DFT results

DFT-r2SCAN gives ordered InGa₀.₅Al₀.₅O₃ in Cm, monoclinic a mean atomic volume of 12.1 Å³/atom.
DFT-HSE06 predicts that LiSrSb in Pnma, orthorhombic has a calculated smallest direct gap of 1.16 eV.
DFT-HSE06 gives Sn₂GeBr₆ in C2/m, monoclinic a calculated smallest direct gap of 2.83 eV.
r2SCAN, from the optical spectrum gives CaIrSb in Pnma, orthorhombic a plasma frequency of the conduction electrons of 3.75 eV.
r2SCAN+D4 gives TaO₂Br in Cmcm, orthorhombic a total magnetic moment per atom of 0.00 μB/atom.
DFT-r2SCAN gives Y₂Sc₃Pt₂ in C2/c, monoclinic a signed spin polarisation of the current (majority +, minority −) of 0.0 %, a smallest principal plasma frequency of 1.72 eV, a largest principal plasma frequency of 2.06 eV, a resistivity–MFP product of 24.5 10⁻¹⁶ Ω m², a (ρλ)_min (best transport axis) of 21.7 10⁻¹⁶ Ω m² and a ρ × λ (worst-case axis) of 29.3 10⁻¹⁶ Ω m².
PBEsol with the coupling to phonons predicts that NaCl-type ScBi has a γ of 1.03 mJ/(mol K²).
r2SCAN+rVV10 predicts that Au₃ScCl₆ in P312, trigonal has a theoretical density of 5.95 g/cm³, an E_compound − E_competing phases of 40 meV per atom and a crystal binding energy relative to isolated atoms of 3.51 eV atom⁻¹.
DD-r2SCANH with spin-orbit coupling predicts that PbLuCuS₃ in Cmcm, orthorhombic has a DD-r²SCANH direct–fundamental gap difference E_g,dir − E_g of 0.41 eV.
DFT-HSE06 gives MgHg₂Se₃ in P3m1, trigonal a calculated band-gap energy of 0.56 eV.
PBEsol, on the structure from r2SCAN+rVV10 gives LiSbTe2 in R-3m an electronic dielectric constant calculated with PBEsol of 19.77.
r2SCAN with independent particles and HSE06's gap, at 589 nm gives KLiSe in P4/nmm, tetragonal an optical birefringence at λ = 589 nm (provided ħω is below the direct bandgap) of 0.018 and a refractive index at 589 nm (for photon energies below the direct gap) of 2.05.
DFT-r2SCAN predicts that KAg₃S₂ in Fd3̄m, cubic has a calculated Kane energy at the minimum direct band gap of 0.00 eV.
DFT-r2SCAN predicts that ZrRh₂P₂ in P3̄m1, trigonal has a heat of formation of -1.14 eV atom⁻¹.
PBEsol, for the best-conducting or the mean polarisation predicts that Sr₃RhSi in P4/nmm, tetragonal (wavelength: 633, thickness: 10) (remark: above a zero of ε1 at 5.02 eV that is too damped to count) has a lowest plasmon energy (best-conducting or mean polarization) of 7.34 eV.
DFT-HSE06 predicts that hexagonal CsAlF4 in P-62m has a total magnetic moment per atom of 0.00 μB/atom.